BLYP run on AlAu2GaSr [I-4m2, tetragonal] finished: average DOS within approximately ±0.2 eV of the Fermi level = 0.491 states/eV per atom